Compound & System & Method & Height of Ir above the clean surface's top atoms [Å] & Displacement of Ir from the lattice site [Å] & Distance from Ir to the nearest Si [Å] & Bader charge of Ir [e] & Largest displacement of a host atom [Å] \\
\hline
ZrSi$_2$(021) slab with one Ir atom substituted at the Zr site 1.1 Å below its Si-terminated surface & in the c < a < b setting & rev-vdW-DF2 & -1.54 & 0.57 & 2.40 & -1.26 & 0.66 \\